Calculated properties

When the (221) surface of LaPt3 in Pm-3m is calculated with r2SCAN+rVV10, the WF is 3.95 eV.

We ran HSE06 on Br2O2U in Cmce and found that its calculated bandgap energy is 3.42 eV.

When Ba2Pt2Rh in Cmce is calculated with r2SCAN (remark: the magnetic order is undecided), the max. atomic moment is 0.28 μB, the μ0M is 0.04 T, the abs((N_↑ − N_↓)/(N_↑ + N_↓)) at EF is 43 % and the min(E_non-FM) − EFM is -0.7 meV per magnetic atom.

As measured, Ca3O6W (P21/c) has a formation enthalpy of -2933 kJ/mol (298 K). We ran r2SCAN on Ca3O6W in P21/c and found that its formation enthalpy is -3.06 eV/atom.

When F6RbSb in R-3 is calculated with r2SCAN, the mean atomic volume is 16.1 Å³ per atom.

We ran r2SCAN on HfIr2Pt in P-3m1 and found that its net magnetic moment μ is 0.00 μ_B/atom.

We ran r2SCAN+rVV10 on Br6Na3Y in P21/c and found that its formation enthalpy is -1.93 eV/atom.

Experiment gives GeO3Pb (phase not stated) an optical gap of 3.94 eV (powder, nanostructure, flower-like microstructures of nanorods 100-300 nm wide, optical absorption edge). We ran HSE06+D3 on GeO3Pb in R-3 and found that its calculated bandgap energy is 3.79 eV.

When CuBr–CuI alloy (30% CuI) doped with Li to 10^16 cm⁻³ and grown at 100 °C at anion share 0.7 is calculated with HSE (33% exact exchange) defect energies in mass action, the log10 of the hole concentration in cm⁻³ is 17.79, the solid solubility as log10(atoms/cm³) is 20.90 and the dopant chemical potential relative to saturation is -0.363 eV.

Measurements on AlAu2Mn (Fm-3m) find a saturation moment per atom of 1.05 μB (L2_1). We ran r2SCAN on Heusler AlAu2Mn and found that its net magnetic moment μ is 1.03 μ_B/atom.

When CdNdOP in R-3m is calculated with HSE06 (remark: 4f levels left out), the calculated bandgap energy is 1.92 eV.

We ran DD-r2SCANH on LiNaO4Sc2 in R-3m and found that its calculated bandgap energy is 7.12 eV.